Calculated properties

O4SiSr2 [No. 139]; HSE06 hybrid DFT; computed electronic band gap: 5.83 eV
Ba2BiSb3Se8 [No. 8]; HSE06+D3(BJ); computed electronic band gap: 0.83 eV
Fe2N3NaSr2 [No. 15], -1.5% uniaxial strain along [100]; r2SCAN meta-GGA; computed electronic band gap: 0.88 eV
Sc2Bi4O9 [C2/m]; r2SCAN meta-GGA; computed electronic band gap: 1.24 eV
Ag2MgSe4Zr [No. 82], +2.4% biaxial strain in the (001) plane; HSE06 hybrid DFT; computed electronic band gap: 2.53 eV
LiZrCoPb [P4222]; HSE12; computed electronic band gap: 0.00 eV
Al6CuRh5 [No. 65]; HSE06 hybrid DFT; computed electronic band gap: 0.00 eV
CS14 [No. 166], at 6 GPa; DD-r²SCANH; computed electronic band gap: 3.34 eV